| formula | symmetry | theory | result |
|---|---|---|---|
| monoclinic Sr2BiInO6 | P2_1/c | r2SCAN shifted to the HSE06 gap | refractive index at 589 nm (along c) 2.30; refractive index at 589 nm (along b) 2.30; refractive index at 589 nm (perpendicular to the bc plane) 2.31 |
| monoclinic C9H15NO | P2_1 | r2SCAN+rVV10 shifted to the HSE06 gap | refractive index at 589 nm (at 37° from c) 1.58; refractive index at 589 nm (at 45° from a) 1.64; refractive index at 589 nm (along b) 1.64 |
| monoclinic C16H8F4N2S2 | P2_1/c | r2SCAN+rVV10 shifted to the HSE06 gap | refractive index at 589 nm (along b) 1.85; refractive index at 589 nm (at 18° from a) 1.90; refractive index at 589 nm (at 16° from c) 1.99 |
| monoclinic Ba2V2O7 | C2/m | r2SCAN shifted to the HSE06 gap | refractive index at 589 nm (at 23° from a) 1.85; refractive index at 589 nm (along b) 1.94; refractive index at 589 nm (at 33° from c) 1.94 |
| RbBO2 | R-3c | r2SCAN shifted to the HSE06 gap | refractive index at 589 nm (across c) 1.57; refractive index at 589 nm (along c) 1.50 |
| orthorhombic NaLiS | Pnma | r2SCAN shifted to the HSE06 gap | refractive index at 589 nm (along a) 2.02; refractive index at 589 nm (along b) 2.00; refractive index at 589 nm (along c) 2.03 |
| tetragonal RbK2VO4 | I-42m | r2SCAN shifted to the HSE06 gap | refractive index at 589 nm (across c) 1.73; refractive index at 589 nm (along c) 1.72 |
| rhombohedral CeUO4 | R-3m | r2SCAN+U shifted to the HSE06 gap | refractive index at 589 nm (across c) 1.75; refractive index at 589 nm (along c) 1.00 |
| Mo2OCl8 | C2/m | r2SCAN+U+rVV10 shifted to the HSE06 gap | refractive index at 589 nm (at 29° from c) 1.40; refractive index at 589 nm (at 20° from a) 2.53; refractive index at 589 nm (along b) 3.28 |
| triclinic C4H10N4O2 | P-1 | r2SCAN+rVV10 shifted to the HSE06 gap | refractive index at 589 nm (at 50° from c) 1.56; refractive index at 589 nm (at 52° from c) 1.60; refractive index at 589 nm (at 34° from b) 1.71 |
| monoclinic Cs3NpF6 | C2/m | r2SCAN shifted to the HSE06 gap | refractive index at 589 nm (along b) 1.51; refractive index at 589 nm (perpendicular to the ab plane) 1.51; refractive index at 589 nm (along a) 1.54 |
| triclinic C23H40N2O5 | P1 | r2SCAN+rVV10 shifted to the HSE06 gap | refractive index at 589 nm (at 47° from b) 1.55; refractive index at 589 nm (at 40° from c) 1.61; refractive index at 589 nm (at 43° from b) 1.65 |